With r2SCAN+rVV10, we obtain for the removal of one surface atom as CuI(g) on copper (100) surface, bare before adsorption, with 1.0 × 10¹⁴ I atoms/cm² adsorbed (1.01 nm² surface cell) (remark: not checked against measurements; an upper bound) a removal energy at the easiest site found, with any ligands taken from the surface of 4.82 eV.
With rev-vdW-DF2//r2SCAN+rVV10, we obtain for the removal of one surface atom as GeO(g) on O-modified H:Si₀.₅Ge₀.₅(100)-(2×1) (1.6 O adsorbed per nm², initially one H per dimer atom) (1.23 nm² surface cell) (remark: not checked against measurements; a rebuilt layer, which a real surface needn't reach; an upper bound; one random arrangement of the alloy) a removal energy at the easiest site found, with any ligands taken from the surface of 4.44 eV.
With r2SCAN+rVV10, we obtain for the removal of one surface atom as IrCl2(g) on initially bare Ir(111), after adsorbing 15.7 Cl per nm² (0.76 nm² cell) (remark: not checked against measurements; a rebuilt layer, which a real surface needn't reach; an upper bound) a removal energy at the easiest site found, with any ligands taken from the surface of 3.32 eV.
Calculations on the removal of one surface atom as AgCl(g) on silver (111) surface, bare before adsorption, with 1.2 × 10¹⁴ Cl atoms/cm² adsorbed (0.86 nm² surface cell) with r2SCAN+rVV10 (remark: not checked against measurements; an upper bound) yield a removal energy at the easiest site found, with any ligands taken from the surface of 3.94 eV.
With HSE06//r2SCAN+rVV10, we obtain for the removal of one surface atom as CO2(g) on initially bare diamond(100), with symmetric dimers (2×1), after adsorbing 23.7 O per nm² (1.01 nm² cell) (remark: not checked against measurements; a rebuilt layer, which a real surface needn't reach; an upper bound; r2SCAN+rVV10's magnetism here may be an artefact) a removal energy at the easiest site found, with any ligands taken from the surface of 0.82 eV.
With r2SCAN+rVV10, we obtain for the removal of one surface atom as H2O(g) on originally pristine α-quartz SiO₂(0001) siloxane surface that has adsorbed 2.8 HCl per square nanometer (1.44 nm² surface cell) (remark: not checked against measurements; a rebuilt layer, which a real surface needn't reach; an upper bound) a removal energy at the easiest site found, with any ligands taken from the surface of 1.63 eV.
With RPBE//r2SCAN+rVV10, we obtain for the removal of one surface atom as AlF3(g) on F adsorbed on clean NiAl(110), coverage 13.0 nm⁻² (0.92 nm² surface cell) (remark: not checked against measurements; a rebuilt layer, which a real surface needn't reach; an upper bound) a removal energy at the easiest site found, with any ligands taken from the surface of 1.58 eV.
Calculations on the removal of one surface atom as SiCl4(g) on Si(111), with one Cl on each top Si atom, after adsorbing 1.7 Cl per nm² (1.15 nm² cell) with HSE06//r2SCAN+rVV10 (remark: not checked against measurements; a rebuilt layer, which a real surface needn't reach; an upper bound) yield a removal energy at the easiest site found, with any ligands taken from the surface of 0.84 eV.
With RPBE//r2SCAN+rVV10, we obtain for the removal of one surface atom as H2O(g) on structurally rearranged, initially clean (001) face of monoclinic HfO₂ that has adsorbed 5.7 HBr molecules per square nanometer (1.05 nm² surface cell) (remark: not checked against measurements; a rebuilt layer, which a real surface needn't reach; an upper bound) a removal energy at the easiest site found, with any ligands taken from the surface of 0.41 eV.
Calculations on the removal of one surface atom as AlF3(g) on initially clean α-Al₂O₃(0001) surface with 7.3 O atoms per nm² each replaced by 2 F (1.37 nm² surface cell) with r2SCAN+rVV10 (remark: not checked against measurements; a rebuilt layer, which a real surface needn't reach; an upper bound) yield a removal energy at the easiest site found, with any ligands taken from the surface of 3.68 eV.
With RPBE//r2SCAN+rVV10, we obtain for the removal of one surface atom as H2O(g) on wurtzite ZnO(101̄0) (initially clean) at a coverage of 6.0 HCl/nm² (1.34 nm² surface cell) (remark: not checked against measurements; an upper bound) a removal energy at the easiest site found, with any ligands taken from the surface of 0.66 eV.
With RPBE//r2SCAN+rVV10, we obtain for the removal of one surface atom as AlF3(g) on aluminum (100) surface, bare before adsorption, with 6.3 × 10¹⁴ F atoms/cm² adsorbed (1.27 nm² surface cell) (remark: not checked against measurements; a rebuilt layer, which a real surface needn't reach; an upper bound) a removal energy at the easiest site found, with any ligands taken from the surface of 1.19 eV.
Calculations on the removal of one surface atom as SCl2(g) on monolayer MoS₂ with 11.5 Cl per nm² adsorbed (1.40 nm² surface cell) with r2SCAN+rVV10 (remark: not checked against measurements; a rebuilt layer, which a real surface needn't reach; an upper bound) yield a removal energy at the easiest site found, with any ligands taken from the surface of 1.59 eV.
Calculations on the removal of one surface atom as SiF4(g) on restructured amorphous Si₃N₄ surface bearing NH₂ and NH following uptake of 5.2 HF per nm² (1.16 nm² surface cell) with r2SCAN+rVV10 (remark: not checked against measurements; a rebuilt layer, which a real surface needn't reach; an upper bound; one patch of a glass that a learned potential made) yield a removal energy at the easiest site found, with any ligands taken from the surface of 7.63 eV.
Calculations on the removal of one surface atom as YF3(g) on hydroxylated cubic bixbyite Y₂O₃(111) (initial bridging OH density 3.1 nm⁻²) at an adsorbed HF coverage of 3.1 nm⁻² (1.94 nm² surface cell) with r2SCAN+rVV10 (remark: not checked against measurements; a rebuilt layer, which a real surface needn't reach; an upper bound) yield a removal energy at the easiest site found, with any ligands taken from the surface of 7.48 eV.
With RPBE//r2SCAN+rVV10, we obtain for the removal of one surface atom as SnCl4(g) on hydroxylated rutile SnO2(110), with 4.7 terminal OH and 4.7 bridging OH per nm², after replacing 9.3 OH per nm² by Cl (1.29 nm² surface cell) (remark: not checked against measurements; an upper bound; sensitive to the slab's thickness) a removal energy at the easiest site found, with any ligands taken from the surface of 0.57 eV.